Simulation summary

Formula  Space group  System  Functional  Result
Mn₁₅Ni₁₆Sn  Fm3̄m  -  r²SCAN  magnetic moment 2.25 μB/atom
GeAsSe  Pnna  -  r2SCAN+D4  calculated band gap Eg 1.85 eV
CoIr₈  I4/mmm  (211) facet  r²SCAN  surface energy σ 2.78 J/m²
ZrTa₂C₂  Immm  (011) facet  the study of adsorption in HSE06 (starting from r2SCAN's structures)  Ead of O using HSE06 -2.934 eV
Nb₄Re  R3̄m  -  r²SCAN  V/N 17.2 Å3/atom
Sr20LuAu7O32  I-42m  -  r2SCANh  magnetic moment 0.00 μB/atom
Cu₂GaO₂(BO₃) ludwigite  -  -  r²SCAN  maximum local magnetic moment 0.69 Bohr magnetons; volume magnetization μ0M 0.00 T; energy of the lowest non-ferromagnetic order relative to the ferromagnetic state -3.3 meV per magnetic atom
Sr4CaO5  R-3m  -  HSE06  calculated lowest direct bandgap 4.97 eV
Ti6Pb2O  P-3m1  -  r²SCAN  V/N 16.6 Å3/atom
Ag₂GaAlTe₄  I4̄  (110) facet  the study of adsorption in HSE06+D4 (starting from r2SCAN+rVV10's structures)  energy of adsorption of CO from the D4-corrected HSE06 hybrid functional -0.42 eV
iridium diboride  Pmmn  -  r²SCAN  density 12.43 g cm⁻³; energy relative to the most stable decomposition products 58 meV/atom; atomisation energy per atom 6.59 eV/atom; Fermi-level density of states 0.26 per eV per atom
Ti₈C₇N  Fm3̄m  -  r²SCAN  magnetic moment 0.00 μB/atom